First-principles data

an N dangling bond (backed by two Si) near the interface of Si2N2O on Si(001), 0.9 Å into the amorphous Si2N2O from interface 1, total charge 0, reaction: N-H → bare N + H in a nearby bond
functional: HISS
remark: one path at one site in one model; the atom ends bonded to another, not bare; the bonds that change differ from those named; not checked against measurements
energy of the final state relative to the neutral passivated site alone: 0.89 eV